Simulation summary

According to r2SCAN0, C5H13N3O3 [P-1, No. 2] (+1% biaxial strain in the (001) plane) has a calculated smallest direct gap of 6.824 eV.